Relaxed structures from a DFT study of interstitial Ni at the threading screw (c-type) dislocation in AlN (P63mc)

They can include metastable forms and reference structures, such as a clean host or a free molecule. Learned potentials proposed many of the starting structures, and made any amorphous part.

The defect in the dipole's cell (Al336N336Ni, charge -1, net moment 1 μB), relaxed in r2SCAN:
673
Lattice="17.0646 -18.8737 2.4891 20.2065 18.8737 -2.4891 0 0 9.9566" pbc="T T T"
N 26.651 11.683 -1.414
N 17.384 11.674 -1.319
N 15.849 14.339 -1.285
N 20.47 11.687 -1.196
N 23.562 11.692 -1.23
N 18.925 14.399 -1.074
Al 14.233 9.897 -1.027
N 22.021 14.399 -1.032
Al 26.674 9.878 -0.875
Al 15.802 7.226 -0.83
Al 25.115 7.188 -0.762
Al 17.356 9.884 -0.763
Al 15.8 12.548 -0.811
N 20.465 17.101 -0.763
Al 18.903 7.188 -0.655
Al 20.46 9.882 -0.652
Al 23.565 9.884 -0.692
Al 25.126 12.576 -0.669
Al 17.347 4.505 -0.569
Al 23.573 4.483 -0.553
Al 22.012 7.183 -0.633
Al 18.909 12.579 -0.608
Al 22.017 12.579 -0.563
Al 20.455 4.493 -0.487
Al 17.351 15.263 -0.47
Al 20.465 15.271 -0.362
N 34.363 1.804 -0.203
N 4.915 4.505 -0.102
Al 1.804 0.882 0.113
Al 4.903 0.883 0.103
N 7.981 4.619 0.096
Al 14.11 -0.92 0.19
Al 26.521 -0.947 0.18
Al 35.957 0.876 0.175
N 31.153 1.801 0.207
N 9.336 2.08 0.176
N 32.842 4.511 0.245
Al 7.945 0.93 0.255
Al 32.788 0.87 0.354
N 9.6 7.213 0.394
Al 15.765 -3.579 0.485
Al 6.457 3.599 0.485
N 11.161 9.904 0.531
N 11.069 -4.502 0.602
N 29.783 -4.518 0.645
Al 29.605 -1.461 0.617
N 11.159 4.511 0.583
Al 11.066 1.506 0.671
N 29.717 4.519 0.677
Al 12.665 -3.526 0.822
Al 7.981 6.355 0.803
N 12.711 7.213 0.753
Al 26.596 -6.353 0.86
Al 28.066 -3.8 0.859
Al 9.45 3.779 0.882
N 28.188 7.198 0.872
N 14.262 9.91 0.876
N 12.873 1.968 1.032
Al 31.312 3.557 0.951
N 26.637 9.879 1.024
N 7.986 -4.485 1.062
N 31.408 -1.907 1.101
N 28.135 1.825 1.111
N 26.597 4.515 1.084
N 14.28 4.559 1.088
N 15.817 7.215 1.071
N 25.077 7.196 1.135
N 17.369 9.896 1.135
N 15.826 12.598 1.082
Al 11.135 -6.286 1.181
N 9.57 -1.735 1.23
Al 11.12 6.313 1.16
N 18.903 7.18 1.245
N 20.458 9.889 1.248
N 23.545 9.896 1.208
N 25.1 12.595 1.233
Al 9.576 -8.992 1.321
Al 29.743 -6.282 1.265
N 17.343 4.475 1.331
Al 29.78 6.288 1.284
N 21.995 7.181 1.268
Al 12.676 9.011 1.309
N 18.923 12.598 1.291
N 22.01 12.598 1.337
N 4.913 -4.477 1.357
N 20.44 4.471 1.415
N 23.536 4.474 1.35
N 17.395 15.303 1.422
Al 9.571 -3.617 1.516
N 6.439 -1.775 1.538
N 25.073 1.77 1.514
Al 28.186 3.642 1.518
Al 28.224 8.98 1.465
Al 14.228 11.708 1.473
N 20.475 15.298 1.536
Al 8.023 -6.302 1.555
Al 31.331 -3.623 1.638
N 15.765 1.751 1.567
N 18.873 1.769 1.649
N 21.979 1.768 1.643
Al 12.704 3.689 1.552
Al 26.656 6.304 1.621
Al 14.237 6.351 1.568
Al 15.788 9.014 1.618
N 3.363 -1.772 1.687
N 34.399 -1.76 1.691
Al 25.108 8.982 1.713
Al 26.66 11.649 1.669
Al 17.335 6.299 1.804
Al 23.556 6.286 1.841
Al 18.899 8.985 1.798
Al 22.007 8.982 1.83
Al 17.351 11.686 1.757
Al 23.564 11.679 1.848
Al 15.793 14.389 1.762
Al 6.478 -3.61 1.925
N 20.396 -0.926 1.949
Al 29.53 0.959 1.851
Al 15.771 3.61 1.904
Al 25.109 3.598 1.917
Al 20.447 6.288 1.898
Al 20.459 11.678 1.881
N 17.288 -0.929 1.974
N 23.468 -0.937 1.955
N 26.437 -0.949 2.028
N 1.802 0.922 2.014
N 4.907 0.93 2.008
Al 18.912 14.371 2.007
Al 22.019 14.372 2.046
Al 3.369 -3.603 2.091
N 14.086 -0.974 2.11
N 7.951 0.944 2.12
N 35.952 0.926 2.07
Al 18.883 3.6 2.057
Al 21.996 3.595 2.06
N 18.86 -3.614 2.24
N 21.969 -3.621 2.244
Al 7.888 -0.883 2.232
N 29.276 -0.763 2.239
Al 10.672 -0.706 2.208
Al 14.134 0.95 2.178
Al 26.595 0.878 2.151
N 18.868 -14.38 2.347
Al 32.747 -0.975 2.345
Al 17.312 0.911 2.319
Al 20.428 0.908 2.338
Al 23.537 0.903 2.301
N 32.769 0.942 2.264
Al 20.478 17.065 2.308
N 20.421 -6.302 2.422
N 15.747 -3.618 2.38
N 25.078 -3.637 2.375
Al 1.809 -0.912 2.4
Al 4.902 -0.911 2.35
Al 35.96 -0.915 2.414
N 10.979 1.01 2.437
N 6.475 3.623 2.391
N 15.746 -14.381 2.453
N 17.314 -11.693 2.524
N 20.424 -11.684 2.487
N 18.87 -8.995 2.516
N 21.976 -8.985 2.542
N 17.314 -6.302 2.484
N 23.535 -6.315 2.508
N 23.521 -11.648 2.601
N 15.767 -9.003 2.635
Al 18.853 -1.783 2.643
Al 21.943 -1.787 2.643
N 14.204 -11.677 2.707
N 25.097 -9 2.719
N 14.208 -6.339 2.689
N 12.637 -3.68 2.727
N 28.176 -3.715 2.701
Al 15.734 -1.767 2.716
Al 24.984 -1.794 2.736
Al 3.355 1.78 2.691
N 9.554 3.703 2.741
N 8.026 6.331 2.703
N 26.642 -6.333 2.758
Al 27.964 -1.851 2.849
Al 6.438 1.787 2.782
Al 34.391 1.75 2.846
N 31.308 3.698 2.84
Al 17.317 -15.3 2.901
Al 20.422 -15.297 2.868
N 12.647 -8.991 2.891
Al 20.418 -4.483 2.89
Al 18.875 -12.602 3.042
N 11.085 -11.674 3.007
Al 17.322 -4.481 2.955
Al 23.518 -4.493 2.961
Al 9.494 1.859 3.048
Al 4.908 4.485 2.974
Al 14.21 -15.307 3.084
Al 21.97 -12.588 3.082
Al 17.331 -9.904 3.148
Al 20.424 -9.891 3.104
Al 18.877 -7.188 3.061
Al 21.97 -7.182 3.08
N 11.088 -6.302 3.082
N 11.161 6.286 3.061
Al 15.773 -12.603 3.152
Al 23.513 -9.87 3.214
N 9.539 -8.988 3.22
Al 15.789 -7.207 3.192
N 29.793 -6.243 3.168
Al 14.241 -4.539 3.172
Al 26.607 -4.517 3.231
Al 7.978 4.529 3.227
N 29.74 6.304 3.184
N 12.713 8.982 3.209
Al 14.231 -9.894 3.333
Al 25.068 -7.198 3.254
Al 12.725 -1.958 3.313
Al 32.9 4.534 3.297
Al 12.674 -12.587 3.401
N 9.43 -3.723 3.385
Al 31.392 1.958 3.425
N 12.67 3.531 3.449
N 28.079 3.731 3.405
N 28.196 8.991 3.365
N 14.272 11.687 3.37
Al 26.638 -9.865 3.462
Al 12.682 -7.204 3.48
N 7.963 -6.329 3.456
N 14.25 6.279 3.462
N 26.61 6.333 3.522
Al 9.568 7.203 3.464
N 15.811 8.983 3.517
Al 11.126 -9.897 3.63
Al 28.197 -7.162 3.563
N 31.38 -3.476 3.558
N 29.644 1.406 3.634
N 25.086 8.995 3.613
Al 11.128 9.905 3.608
N 26.643 11.67 3.57
N 15.883 14.355 3.649
Al 11.104 -4.516 3.668
Al 29.742 -4.42 3.742
Al 11.076 4.507 3.681
Al 29.754 4.499 3.748
N 17.348 6.271 3.703
N 23.536 6.275 3.743
N 18.914 8.97 3.697
N 22.004 8.98 3.731
N 17.388 11.668 3.652
N 23.56 11.696 3.748
Al 9.572 -7.211 3.841
N 6.439 -3.575 3.835
N 10.966 -1.364 3.801
N 15.784 3.566 3.794
N 25.069 3.575 3.826
N 20.447 6.27 3.798
Al 12.665 7.202 3.841
N 20.472 11.684 3.782
Al 28.218 7.197 3.943
N 18.943 14.386 3.908
N 22.031 14.398 3.947
N 3.355 -3.574 3.991
N 26.563 0.863 4.018
N 18.883 3.573 3.955
N 21.98 3.571 3.959
Al 14.228 9.898 3.953
N 7.911 -0.865 4.078
N 14.123 0.868 4.092
Al 14.199 4.495 4.142
Al 15.778 7.197 4.147
Al 26.667 9.873 4.107
Al 15.813 12.557 4.147
Al 7.976 -4.596 4.178
Al 9.293 -2.055 4.208
N 4.895 -0.876 4.249
N 17.304 0.878 4.212
N 20.419 0.879 4.238
N 23.513 0.872 4.203
Al 12.46 1.771 4.249
Al 27.989 2.023 4.171
Al 26.614 4.576 4.201
Al 25.094 7.211 4.22
Al 17.349 9.876 4.211
N 20.513 17.101 4.21
N 1.82 -0.878 4.297
N 32.928 -0.851 4.268
N 36.01 -0.87 4.304
Al 18.89 7.183 4.321
Al 22 7.187 4.346
Al 20.455 9.88 4.326
Al 23.558 9.891 4.288
Al 25.126 12.579 4.31
Al 4.913 -4.506 4.436
Ni 29.501 -0.506 4.372
Al 17.315 4.495 4.406
Al 23.544 4.494 4.429
Al 18.913 12.57 4.372
Al 22.018 12.58 4.416
N 18.877 -1.814 4.541
N 21.973 -1.817 4.543
Al 20.436 4.493 4.492
Al 17.379 15.259 4.502
N 15.798 -1.824 4.611
N 25.067 -1.824 4.637
N 3.385 1.809 4.591
Al 15.707 1.806 4.587
Al 25.086 1.796 4.621
Al 20.479 15.27 4.612
N 28.12 -1.933 4.715
Al 6.443 -1.809 4.676
Al 34.45 -1.81 4.729
Al 31.364 -1.742 4.669
N 6.522 1.81 4.683
Al 18.862 1.807 4.718
Al 21.982 1.803 4.721
N 34.446 1.825 4.744
N 17.315 -15.267 4.8
N 20.429 -15.265 4.768
N 20.429 -4.505 4.79
Al 3.364 -1.81 4.771
N 18.877 -12.583 4.942
N 17.325 -4.51 4.854
N 23.546 -4.514 4.862
N 9.701 1.86 4.905
N 4.939 4.497 4.876
N 14.198 -15.269 4.979
N 21.986 -12.572 4.983
N 17.328 -9.902 5.048
N 20.433 -9.888 5.005
N 18.879 -7.2 4.962
N 21.988 -7.194 4.981
Al 17.341 -0.881 5.047
Al 20.429 -0.884 5.03
N 15.763 -12.582 5.052
N 23.541 -9.877 5.113
N 15.787 -7.231 5.09
N 14.265 -4.617 5.067
N 26.672 -4.531 5.122
N 12.914 -2.077 5.146
Al 23.522 -0.881 5.051
Al 26.667 -0.925 5.102
Al 1.826 0.883 5.091
Al 4.94 0.881 5.091
N 8.058 4.517 5.117
Al 17.31 -17.099 5.21
N 14.213 -9.881 5.232
N 25.104 -7.207 5.151
Al 14.305 -0.924 5.218
Al 8.133 0.924 5.185
Al 35.998 0.88 5.15
N 32.901 4.599 5.197
N 12.659 -12.539 5.293
Al 18.884 -3.58 5.319
Al 21.984 -3.584 5.32
N 31.515 2.051 5.261
Al 18.874 -14.4 5.425
N 26.672 -9.881 5.361
N 12.652 -7.207 5.382
Al 15.79 -3.595 5.446
Al 32.935 0.914 5.357
N 9.611 7.196 5.362
Al 15.771 -14.404 5.53
N 11.095 -9.887 5.529
N 28.243 -7.19 5.46
Al 20.431 -6.28 5.501
Al 25.087 -3.588 5.456
Al 6.48 3.581 5.479
N 11.157 9.883 5.508
Al 17.332 -11.703 5.602
Al 20.425 -11.691 5.565
Al 18.882 -8.99 5.594
Al 21.975 -8.978 5.623
Al 17.339 -6.289 5.558
Al 23.533 -6.283 5.591
N 11.092 -4.505 5.567
N 29.835 -4.458 5.643
Al 11.189 -1.495 5.65
N 11.179 4.506 5.574
Al 23.513 -11.669 5.688
Al 15.797 -9.006 5.715
N 9.543 -7.201 5.741
N 29.74 4.517 5.655
N 12.707 7.195 5.738
Al 14.239 -11.678 5.782
Al 25.081 -8.985 5.798
Al 14.269 -6.35 5.783
Al 26.637 -6.292 5.827
Al 28.179 -3.517 5.79
Al 29.811 1.353 5.78
Al 9.582 3.534 5.802
Al 8.02 6.298 5.774
N 28.188 7.211 5.844
Al 12.801 -3.772 5.856
N 14.264 9.885 5.852
Al 12.681 -8.998 5.969
N 9.382 -1.961 6.019
N 28.019 1.952 6
Al 31.42 3.728 5.986
N 14.268 4.49 6.025
N 15.812 7.19 6.043
N 26.647 9.901 6.007
N 15.861 12.528 6.047
Al 11.126 -11.684 6.09
Al 11.133 -6.305 6.147
N 7.975 -4.552 6.082
N 26.606 4.55 6.102
N 25.078 7.21 6.119
N 17.377 9.868 6.11
Al 29.742 -6.251 6.234
N 12.683 1.743 6.191
Al 11.116 6.291 6.15
Al 29.779 6.303 6.249
N 18.907 7.173 6.222
N 21.999 7.18 6.247
N 20.462 9.886 6.227
N 23.549 9.903 6.188
N 25.112 12.607 6.209
Al 9.577 -8.996 6.297
N 4.915 -4.472 6.335
N 17.344 4.477 6.309
N 23.542 4.469 6.33
Al 12.676 8.994 6.287
N 18.93 12.586 6.273
N 22.017 12.6 6.316
N 20.445 4.469 6.393
Al 28.23 8.993 6.444
Al 14.238 11.679 6.439
N 17.394 15.283 6.409
Al 9.551 -3.68 6.541
N 25.106 1.737 6.523
N 15.813 1.778 6.491
Al 12.682 3.624 6.481
Al 14.231 6.305 6.521
N 20.484 15.297 6.511
Al 8.018 -6.343 6.558
N 31.611 -1.828 6.553
N 34.553 -1.781 6.627
N 6.493 -1.746 6.572
N 18.892 1.77 6.62
N 21.996 1.763 6.624
Al 28.194 3.667 6.554
Al 26.658 6.331 6.616
Al 15.789 8.992 6.591
Al 26.683 11.683 6.647
Al 31.383 -3.665 6.657
N 3.391 -1.768 6.672
Al 25.114 8.998 6.694
Al 17.371 11.647 6.737
Al 17.338 6.296 6.782
Al 23.561 6.286 6.82
Al 18.907 8.974 6.777
Al 22.013 8.982 6.809
Al 23.574 11.686 6.826
Al 15.855 14.27 6.775
Al 6.486 -3.605 6.905
N 20.435 -0.926 6.93
N 23.547 -0.936 6.945
Al 15.778 3.613 6.881
Al 25.12 3.588 6.893
Al 20.452 6.285 6.877
Al 20.468 11.675 6.86
N 26.753 -1.009 7.03
N 17.338 -0.929 6.952
N 1.83 0.924 6.993
N 4.952 0.932 6.987
Al 18.89 3.6 7.031
Al 22.004 3.592 7.04
Al 18.925 14.365 6.982
Al 22.031 14.374 7.024
N 17.335 -17.062 7.11
Al 3.378 -3.601 7.074
N 14.3 -0.936 7.082
Al 30.238 -0.66 7.07
Al 26.729 0.905 7.119
N 35.993 0.927 7.057
N 8.158 0.979 7.106
N 18.878 -3.614 7.22
N 21.987 -3.621 7.219
Al 8.124 -0.945 7.176
Al 11.57 0.729 7.172
Al 14.36 0.891 7.19
N 32.913 0.929 7.231
N 18.883 -14.379 7.326
N 25.102 -3.639 7.349
Al 4.946 -0.908 7.333
Al 17.352 0.913 7.293
Al 20.447 0.908 7.318
Al 23.563 0.903 7.293
Al 20.492 17.06 7.296
N 15.769 -14.368 7.43
N 20.43 -6.303 7.401
N 15.771 -3.62 7.351
N 11.279 -0.988 7.406
Al 1.843 -0.91 7.382
Al 33.083 -0.907 7.354
Al 36.041 -0.915 7.403
N 6.497 3.619 7.375
N 17.325 -11.688 7.503
N 20.436 -11.688 7.466
N 18.878 -8.995 7.495
N 21.986 -8.993 7.522
N 17.324 -6.304 7.459
N 23.543 -6.311 7.49
N 23.545 -11.68 7.584
N 15.775 -8.993 7.615
Al 18.887 -1.783 7.625
Al 21.989 -1.788 7.619
N 14.225 -11.649 7.682
N 25.101 -9.008 7.694
N 14.225 -6.324 7.683
N 26.655 -6.349 7.716
N 12.696 -3.693 7.715
N 28.221 -3.695 7.7
Al 15.809 -1.784 7.737
Al 25.115 -1.785 7.67
N 29.802 1.084 7.683
Al 3.382 1.782 7.666
Al 6.51 1.77 7.717
N 9.61 3.685 7.708
N 8.038 6.339 7.666
Al 20.438 -15.297 7.846
Al 34.437 1.778 7.849
Al 17.332 -15.297 7.878
N 12.651 -8.98 7.869
Al 17.337 -4.486 7.929
Al 20.433 -4.483 7.868
Al 23.534 -4.485 7.943
N 31.34 3.676 7.869
Al 14.231 -15.286 8.046
Al 18.883 -12.601 8.021
N 11.095 -11.659 7.992
Al 18.884 -7.189 8.04
N 11.093 -6.276 8.048
Al 12.756 -1.847 8.014
Al 4.919 4.478 7.955
Al 15.783 -12.593 8.128
Al 21.982 -12.597 8.063
Al 17.337 -9.9 8.128
Al 20.43 -9.894 8.083
Al 21.978 -7.185 8.058
N 29.782 -6.307 8.135
N 11.164 6.305 8.052
N 29.743 6.294 8.149
Al 23.525 -9.889 8.189
N 9.543 -8.968 8.199
Al 15.8 -7.201 8.179
Al 25.075 -7.204 8.223
Al 14.271 -4.522 8.199
Al 26.621 -4.536 8.163
Al 31.329 1.838 8.242
Al 8.005 4.541 8.156
N 12.715 8.989 8.187
Al 14.24 -9.876 8.314
Al 28.163 -1.954 8.251
Al 9.52 1.963 8.298
Al 32.918 4.515 8.312
N 28.199 8.984 8.343
N 14.271 11.679 8.342
Al 12.705 -12.54 8.385
Al 26.636 -9.885 8.437
N 9.583 -3.519 8.439
N 28.199 3.568 8.447
N 12.822 3.729 8.351
N 14.291 6.333 8.423
Al 9.568 7.204 8.448
Al 12.685 -7.192 8.453
Al 28.188 -7.191 8.543
N 8.003 -6.27 8.453
N 31.451 -3.785 8.507
N 26.643 6.287 8.51
N 15.823 8.998 8.492
Al 11.128 -9.881 8.61
Al 11.147 4.519 8.64
N 25.098 8.984 8.592
Al 11.125 9.894 8.588
Al 11.177 -4.496 8.665
Al 29.765 -4.521 8.714
N 29.894 -1.367 8.718
Al 29.796 4.503 8.741
N 17.362 6.28 8.685
N 23.55 6.267 8.719
N 18.919 8.974 8.678
N 22.009 8.978 8.709
Al 9.588 -7.19 8.832
N 6.469 -3.56 8.795
N 11.282 1.378 8.774
N 15.816 3.579 8.791
N 25.097 3.555 8.786
N 20.457 6.27 8.777
Al 12.682 7.214 8.808
N 18.904 3.573 8.931
N 21.999 3.568 8.938
Al 28.229 7.188 8.93
N 3.372 -3.572 8.972
N 26.713 0.83 9.026
N 14.338 0.871 9.038
Al 8.056 -4.487 9.136
N 8.132 -0.862 9.091
Al 28.402 1.752 9.112
Al 14.28 4.6 9.141
Al 31.558 -2.036 9.203
Al 9.799 -1.764 9.25
N 4.949 -0.875 9.226
N 32.999 -0.873 9.199
N 17.36 0.878 9.193
N 20.447 0.878 9.217
N 23.558 0.87 9.187
Al 12.958 2.061 9.176
Al 26.677 4.49 9.156
N 1.835 -0.881 9.28
N 36.017 -0.884 9.303
Al 4.942 -4.494 9.411
N 18.849 -1.812 9.524
N 21.951 -1.822 9.514
N 25.019 -1.852 9.556
Al 6.549 -1.801 9.591
N 15.718 -1.809 9.639
N 3.356 1.81 9.565
N 6.444 1.826 9.613
Al 15.813 1.812 9.627
Al 25.171 1.787 9.568
N 20.442 -15.263 9.745
Al 3.397 -1.808 9.743
Al 18.9 1.808 9.704
Al 22.014 1.801 9.699
N 17.328 -15.263 9.779
N 17.299 -4.502 9.832
N 20.415 -4.505 9.768
N 23.524 -4.52 9.842
Al 34.461 -1.823 9.754
N 14.216 -15.259 9.95
N 18.879 -12.58 9.921
N 18.867 -7.196 9.941
N 12.537 -1.855 9.872
N 15.766 -12.575 10.029
N 21.989 -12.579 9.963
N 17.32 -9.892 10.027
N 20.428 -9.889 9.983
N 21.976 -7.197 9.958
Al 17.303 -0.879 10.036
Al 20.412 -0.886 10.006
Al 23.5 -0.893 10.01
N 23.533 -9.886 10.087
N 15.761 -7.2 10.076
N 25.078 -7.24 10.123
N 26.585 -4.642 10.057
N 14.184 -4.515 10.09
N 27.903 -2.12 10.074
Al 17.336 -17.092 10.191
N 14.208 -9.877 10.213
N 12.664 -12.553 10.285
N 26.667 -9.887 10.34
Al 18.867 -3.579 10.297
Al 21.969 -3.584 10.299
Al 18.883 -14.397 10.403
N 12.637 -7.197 10.351
N 28.226 -7.207 10.449
Al 25.069 -3.604 10.425
Al 15.781 -14.396 10.506
Al 20.427 -11.692 10.543
N 11.094 -9.885 10.508
Al 17.326 -6.28 10.541
Al 20.422 -6.28 10.478
Al 17.331 -11.696 10.581
Al 18.877 -8.987 10.572
Al 21.97 -8.981 10.599
Al 23.522 -6.291 10.563
Al 23.517 -11.674 10.658
Al 15.786 -8.989 10.695
N 9.545 -7.193 10.728
Al 14.24 -11.677 10.767
Al 25.068 -9.003 10.775
Al 14.228 -6.295 10.755
Al 12.678 -8.988 10.948
Al 11.127 -11.685 11.064
N 17.305 -17.067 12.091
